Task: estimate the r2SCAN on r2SCAN+rVV10 geometries result for reacted SF6 (split into F3S (on Ru) and 3 × F (on Ru)) on pristine ruthenium (0001) substrate (surface coverage 0.99 nm⁻²) (remark: other products may be lower).
Answer: Φ (with adsorbate) 5.38 eV

Task: estimate the r2SCAN on r2SCAN+rVV10 geometries result for reacted GaCl3 (split into Ga (on Mo) and 3 × Cl (on Mo)) on pristine molybdenum (110) substrate (surface coverage 0.89 nm⁻²) (remark: other products may be lower).
Answer: Φ (with adsorbate) 4.46 eV

Q: What does r2SCAN on r2SCAN+rVV10 geometries give for reacted F2 (split into 2 × F (on Ir)) on bare Ir(111) (coverage 0.98 per nm²) (remark: other products may be lower)?
A: The Φ (with adsorbate) is 6.23 eV.

Q: What does r2SCAN on r2SCAN+rVV10 geometries give for intact adsorbed MoCl5 on bare TiN(100) (coverage 0.86 per nm²) (remark: may be in another magnetic state)?
A: The Φ (with adsorbate) is 5.11 eV.